Computed values

Within HSE06-D3(BJ)//r2SCAN+rVV10, the reaction Ge2H5* + H* → GeH2* + GeH4(g) (elimination from an adsorbed fragment; the group's GeH3 leaves with the other site's H, and its Ge atom bonds to that site) at two bonded surface atoms (Ge-Ge2H5 and Ge-H) on otherwise hydrogen-terminated Si(110) surface (periodic cell with a 1.25 nm² cross section) (remark: its k-points omit Γ, so the gap may be too wide) is found to have a calculated thin-slab E_g including surface states prior to reaction of 2.48 eV, an E_HOMO − E_vac of the slab before the reaction step of -5.54 eV, a vacuum-referenced LUMO level of the slab prior to the reaction of -3.06 eV, a calculated gap between the highest occupied and lowest unoccupied levels of the reacted thin slab (surface states included, any gaseous product removed) of 2.17 eV, an energy of the slab's highest occupied state with respect to vacuum after reaction and desorption of any gaseous byproduct of -5.16 eV and a vacuum-referenced LUMO level of the slab after the step and desorption of any gaseous product of -2.99 eV.
Within LDA, a parallel MoSi2N4 bilayer with the top layer sliding from AbBcBbA BcCaCcB to AbBcBbA CaAbAaC stacking (out-of-plane pressure of 8 GPa, stacking labeled bottom to top, anions in uppercase) (remark: not checked against measurements) is found to have a formation energy of a shear domain wall within the FK model of 2.787 eV/nm, a tensile domain wall energy (Frenkel-Kontorova model) of 4.716 eV/nm and a width of a tensile stacking boundary according to the Frenkel-Kontorova model of 6.67 nm.
Within rev-vdW-DF2, CH2 at Si-terminated MoSi2(112) (tetragonal polymorph) precovered by 6.5 CH3 per nm² (simulation cell of 1.24 nm² in the surface plane) (remark: the surface itself rearranges; the layer has a lower arrangement that the search missed; may include a further rebuilding of the surface) is found to have a net adsorbate charge (Bader partitioning of the electron density) of -1.39 e, an adsorption-induced work function shift Δφ of -0.05 eV and a highest adsorbate normal-mode frequency (harmonic approximation) of 2931 cm^-1.
Within r²SCAN, an O atom (bonded to 2 In and 2 Zn; 2.70 Å from the defect) at interstitial H (charge -1; as H on metal; nearest metals In at 1.9 Å, In at 2.0 Å, In at 2.8 Å, Zn at 3.0 Å and In at 3.2 Å) in a-In-Zn-O (cation ratio In:Zn = 5:1) (remark: not checked against measurements; a learned potential made the glass; usually not the lowest form at this charge; includes a lasting rearrangement of the glass; without the cell's charged background, about 0.2 eV higher per unit of positive charge; with the core hole its sign may differ) is found to have an initial-state chemical shift of the O 1s binding energy from its mean in the defect-free film of -0.23 eV and an initial-state contribution to the O 1s binding energy shift, referenced to the same atom with no defect present of -0.04 eV.